compound  space group  case  method  remark  result
InPO4  Cmmm  +5.4% shear strain between [010] and [100]  r2SCAN  -  strain-induced change in total energy 4.272 meV/atom; shear stress 2.685 GPa
LaAgMo2O8  I-4  -1.5% biaxial strain parallel to (001)  r2SCAN+rVV10  -  strain-induced change in total energy 3.089 meV/atom; mean in-plane stress σ_∥ (positive = tensile) -2.462 GPa
CdZnSeTe  R3m  -0.8% biaxial strain in the (10-10) plane  PBEsol  -  strain-induced change in total energy 1.111 meV/atom; mean in-plane stress σ_∥ (positive = tensile) -0.667 GPa
LaCu4In  F-43m  +2% biaxial (001) strain at constant perpendicular cell length  r2SCAN  -  strain-induced change in total energy 8.573 meV/atom; mean in-plane stress σ_∥ (positive = tensile) 3.920 GPa
CaLaRu2Sn2  P4mm  +4.5% biaxial strain in the (001) plane, other dimensions held  MACE-MPA-0 (machine-learned potential)  -  strain-induced change in total energy 46.60 meV/atom; mean in-plane stress σ_∥ (positive = tensile) 6.085 GPa
Mo3S3Se2Te  Cm  -1.5% biaxial strain parallel to (001)  GFN1-xTB (tight binding)  doubtful: it relaxed to a cell whose proportions differ from the given one's by over 8%  strain-induced change in total energy 4.153 meV/atom; mean in-plane stress σ_∥ (positive = tensile) -2.417 GPa
β-Be3N2  -  +2.4% biaxial (0001) strain at constant perpendicular cell length  r2SCAN  -  strain-induced change in total energy 14.36 meV/atom; mean in-plane stress σ_∥ (positive = tensile) 13.37 GPa
GaBNP  P3m1  -4.5% biaxial strain in the (10-10) plane, other dimensions held  rev-vdW-DF2  -  strain-induced change in total energy 73.36 meV/atom; mean in-plane stress σ_∥ (positive = tensile) -24.00 GPa
HfSeTe  P3m1  +3% biaxial strain parallel to (0001)  rVV10  -  strain-induced change in total energy 14.36 meV/atom; mean in-plane stress σ_∥ (positive = tensile) 2.704 GPa
Mg4Mn4Si3Ge  I4mm  +1% uniaxial strain along [110]  HISS  not the ground state; doubtful  strain-induced change in total energy 0.555 meV/atom; applied uniaxial stress (σ > 0 for tension) 1.071 GPa
HfS3  P2_1/m  sheared by +3.6% between the [100] and [010] axes  r2SCAN+D3(BJ)  -  strain-induced change in total energy 3.113 meV/atom; shear stress 1.359 GPa
Sr2CdO3  Imm2  +2.4% biaxial strain in the (001) plane, other dimensions held  AM05  -  strain-induced change in total energy 12.33 meV/atom; mean in-plane stress σ_∥ (positive = tensile) 4.812 GPa
BaCa2P2  P-3m1  +3% axial strain in the [11-20] direction  r2SCAN  -  strain-induced change in total energy 4.672 meV/atom; applied uniaxial stress (σ > 0 for tension) 1.624 GPa
TiTeSe2S2  P-1  +3.6% biaxial strain in the (100) plane  r2SCAN+D3(BJ)  -  strain-induced change in total energy 14.03 meV/atom; mean in-plane stress σ_∥ (positive = tensile) 2.430 GPa
Ag2ZnSiS4  Pc  -3% axial strain along [001] at fixed cross-section  LDA  -  strain-induced change in total energy 5.956 meV/atom; applied uniaxial stress (σ > 0 for tension) -3.199 GPa
4H-Ge  -  +3.6% biaxial (11-20) strain at constant perpendicular cell length  PET-MAD-S 1.6 (machine-learned potential)  -  strain-induced change in total energy 24.94 meV/atom; mean in-plane stress σ_∥ (positive = tensile) 4.505 GPa
4H-SiC  -  -0.5% biaxial strain parallel to (10-10)  PBEsol  -  strain-induced change in total energy 1.130 meV/atom; mean in-plane stress σ_∥ (positive = tensile) -2.789 GPa
Ga3Al2BAs6  P3m1  +1.6% biaxial strain parallel to (0001)  PBEsol  -  strain-induced change in total energy 5.384 meV/atom; mean in-plane stress σ_∥ (positive = tensile) 2.471 GPa
PbSnSSe  P2/m  -1.5% axial strain along [100] at fixed cross-section  PBEsol  -  strain-induced change in total energy 1.840 meV/atom; applied uniaxial stress (σ > 0 for tension) -1.535 GPa
MgZnGeS4  I-4  +2.4% uniaxial strain along [110], other dimensions held  optB88-vdW  -  strain-induced change in total energy 2.676 meV/atom; applied uniaxial stress (σ > 0 for tension) 1.835 GPa
B5PAsSb3  R3m  +1.5% biaxial strain parallel to (10-10)  CHGNet 0.3.0 (machine-learned potential)  -  strain-induced change in total energy 3.401 meV/atom; mean in-plane stress σ_∥ (positive = tensile) 2.518 GPa
Ba3SrAg4Se6  Cm  -1.5% biaxial (100) strain at constant perpendicular cell length  HSE06  doubtful: two programs disagree under PBEsol  strain-induced change in total energy 4.224 meV/atom
Cd3Zn2Se2Te3  R3m  -0.75% biaxial strain in the (0001) plane  r2SCAN+D3(BJ)  -  strain-induced change in total energy 0.932 meV/atom; mean in-plane stress σ_∥ (positive = tensile) -0.685 GPa
BaFe2C2  I4/mmm  +3% biaxial (001) strain at constant perpendicular cell length  MACE-MPA-0 (machine-learned potential)  -  strain-induced change in total energy 25.96 meV/atom; mean in-plane stress σ_∥ (positive = tensile) 9.580 GPa
AlSb  F-43m  +2.4% biaxial strain in the (110) plane  WC  -  strain-induced change in total energy 11.45 meV/atom; mean in-plane stress σ_∥ (positive = tensile) 2.530 GPa
VGa  Cmcm  +1.5% biaxial strain parallel to (001)  CHGNet 0.3.0 (machine-learned potential)  -  strain-induced change in total energy 1.997 meV/atom; mean in-plane stress σ_∥ (positive = tensile) 1.476 GPa
AgZn2GaSe4  I-42m  -2.4% uniaxial strain along [110]  PBEsol  -  strain-induced change in total energy 2.901 meV/atom; applied uniaxial stress (σ > 0 for tension) -1.657 GPa
Cs3K2AgSb2  R-3m  -1.5% biaxial strain parallel to (0001)  LDA  -  strain-induced change in total energy 2.701 meV/atom; mean in-plane stress σ_∥ (positive = tensile) -0.762 GPa
antifluorite Li2O  -  -1% axial strain in the [001] direction  rigid-ion Morse (force field)  -  strain-induced change in total energy 0.280 meV/atom; applied uniaxial stress (σ > 0 for tension) -1.075 GPa
Si  Ia-3  sheared by +5.4% between the [001] and [110] axes  HSE06  -  strain-induced change in total energy 12.30 meV/atom; shear stress 4.033 GPa
MgGa2Se2Te2  C2  +1% biaxial strain parallel to (100)  BEEF-vdW  -  strain-induced change in total energy 0.741 meV/atom; mean in-plane stress σ_∥ (positive = tensile) 0.429 GPa
B2Al4P5As  P3m1  +1.5% biaxial strain parallel to (0001)  AM05  -  strain-induced change in total energy 4.521 meV/atom; mean in-plane stress σ_∥ (positive = tensile) 2.665 GPa